DFT results

crystal  case  theory  remark  result
hexafluoroacetylacetone (enol) adsorbed on Si(111), with one CH3 on each top Si atom  coverage 0.87 per nm², intact  r2SCAN+rVV10  -  surface distortion energy 0.00 eV; E_def(adsorbate) 0.02 eV; interaction energy of the strained adsorbate and surface in the distortion/interaction analysis -0.51 eV; change in nonlocal dispersion energy on adsorption -0.35 eV
amorphous HfAl2O5 with one added Rh atom  charge 0, mean over cells' lowest sites  PBEsol on r2SCAN geometries  not checked against measurements; a learned potential made the glass; the glass settled further in some cells  dissolution energy relative to bulk Rh 3.04 eV; insertion energy relative to an isolated Rh atom -3.64 eV